First-principles data

According to PBE+U, EuLaAu7 (space group R-3m, #166) has a calculated gap between filled and empty bands at the mesh's k-points, which can be wider than the band gap (0 if under 0.1 eV) of 0.00 eV. According to PBE, Cd2AsCl (space group R-3m) has a formation energy of -0.35 eV/atom. In the lab, unstrained ZnSe (F-43m) shows a band gap of 2.7 eV (bulk). According to GW (G0W0 from PBEsol), zinc(II) selenide (-4.5% equibiaxial strain in (001)) has a calculated smallest direct gap of 2.061 eV. According to PBE, PtCd2 (space group Fm-3m, #225) has an elastic constant C44 of 16.05 GPa. At the r2SCAN level, GaAl2P2As (space group Cm, #8) shows an electron effective mass of 0.34 m_e. At the PBE level, CuPt-ordered GaP0.5As0.5 shows a volume of 22.3 Å³/atom. At the MACE-MPA-0 (machine-learned potential) level, BAlAsSb (space group Pmm2, #25) (remark: without LO-TO splitting) shows a highest zone-center phonon of 414 cm-1. According to r2SCAN, ordered Zn0.5Cd0.5O (space group P4/mmm, #123) (+2.4% equibiaxial strain in (100)) has a calculated band gap of 0.00 eV. At the PBE level, Cu4AlGa3O8 (space group P-3m1) (+1.2% biaxial strain in the (0001) plane) shows a volume of 11.3 Å³/atom. At the RPBE level, MnCdO2 (space group P4/mmm, #123) (remark: not the ground state) shows a density of states within about 0.2 eV of the Fermi level of 0.107 states/eV per atom, a spin polarisation near the Fermi level of 86.24 % and a largest spin moment on one atom of 4.403 μB. According to PBE, Cu2CdGeO4 (space group P-3m1, #164) (keeping the Cu2PbGeO4 lattice) has a magnetic moment of 0.09 μB/atom. At the PBEsol level, ordered In0.5Sc0.5N (space group P3m1, #156) shows a bulk modulus of 139 GPa. According to PBE, AsNbSe4 (space group Cmmm) has a volume of 25.2 Å³/atom. At the PBEsol level, ordered ZnS0.75Se0.25 (space group P3m1, #156) shows an elastic constant C33 of 140.2 GPa, an elastic constant C44 of 27.79 GPa, a Poisson's ratio (Hill average) of 0.309, a longitudinal speed of sound in a polycrystal of 5.108 km/s, a transverse speed of sound in a polycrystal of 2.687 km/s and an elastic Debye temperature of 329.7 K. According to PBE, PbZnS2 (space group R-3m) (at 2 GPa) has a volume of 20.8 Å³/atom. According to r2SCAN, CdHgSe2 (space group P4/mmm) (started as P4/mmm) has a volume of 23.4 Å³/atom. At the PBE+D3(BJ) level, a sheet of InSbSeTe2 (remark: doubtful) shows an electron affinity of 4.29 eV. According to PBEsol, ordered AlP0.6As0.4 (space group R3m, #160) (keeping the Ga5P3As2 lattice) has a mean distance to the nearest neighbour of 2.378 Å and a mean distance from the Al site to its 4 nearest neighbours of 2.393 Å. At the SCAN level, an ultrathin sheet of indium(II) sulfide shows an electron effective mass of 0.38 m_e. At the rVV10 level, ordered MoSe0.75Te1.25 (space group Pm, #6) (+3% strain applied along the [010] axis) (remark: doubtful: the average over energy may be far from the value at the Fermi level itself, and can even change the other way) shows a density of states within about 0.4 eV of the Fermi level of 0.377 states/eV per atom. At the HSE06@PBE level, yttrium sesquiselenide (space group Pnma, #62) (+1% equibiaxial strain in (001)) shows a calculated smallest direct gap of 1.187 eV. According to r2SCAN, Zn4S2SeTe (space group P3m1) (P3m1 order with 10% unlike pairs) (remark: doubtful: it includes the strain energy of another functional's geometry) has an energy relative to the P3m1 order with 20% unlike pairs of 0.045 meV/atom. At the r2SCAN level, Ir2Ni6GeSi3 (space group Pm, #6) shows a lattice constant a of 5.275 Å, a lattice constant b of 3.712 Å, a lattice constant c of 7.219 Å, a density of 10.50 g/cm³, a mean distance to the nearest neighbour of 2.316 Å and a β of the conventional cell of 90.24 °. According to HSE06@PBE, Ba3BPO3 (space group P63/mmc, #194) (+2% equibiaxial strain in (0001)) has a calculated band gap of 2.10 eV. At the LDA level, PbGe (space group P63mc, #186) (-0.75% equibiaxial strain in (11-20)) shows a volume of 28.9 Å³/atom. According to MACE-MPA-0 (machine-learned potential), CrAlHfN3 (space group I4mm, #107) has a bulk modulus of 237 GPa. According to LDA, an ultrathin sheet of ScTeCl has an ionization potential of 7.09 eV. According to LDA, Cd2AsBr (space group R3m, #160) has a volume of 29.1 Å³/atom. At the r²SCAN+SOC level, PtPdSi (space group P-62m, #189) (-0.5% equibiaxial strain in (0001)) shows a density of states within about 0.2 eV of the Fermi level of 0.176 states/eV per atom, an energy relative to the unstrained cell of 0.535 meV/atom and a mean in-plane stress, positive in tension of -1.248 GPa. At the rSCAN level, BNbO4 (space group I41/amd, #141) (+3% [110]/[001] shear strain) shows a calculated smallest direct gap of 2.957 eV. According to PBE0@PBE, an ultrathin sheet of HfSn3Se6S2 (biaxially strained in plane by -1.5%) has an electron affinity of 5.24 eV. According to LDA, Pb3ZrSn2O9 (space group P4/mmm, #123) (keeping the Pb3ZrTi2O9 lattice) has a mean distance to the nearest neighbour of 2.140 Å and a mean distance from the Sn site to its 6 nearest neighbours of 1.981 Å.